Simulation summary

| Formula | Symmetry | Theory | Result |
|---|---|---|---|
| tetragonal Hf$_5$Fe$_4$Ag | P4/mmm | r2SCAN meta-GGA | largest spin moment within a sphere 1.36 μB |
| monoclinic Na$_2$CuHgF$_6$ | P2$_1$/c | r2SCAN+U | largest spin moment within a sphere 0.79 μB; best other order less best altermagnet -0.6 meV per magnetic atom |